Simulation summary

compound	space group	case	method	strain energy [meV/atom]	σ (uniaxial, tension positive) [GPa]
tetragonal NaZnAsO4 (sodium zinc arsenate)	I-4, #82	+2% uniaxial strain along [100]	LDA	0.669	0.781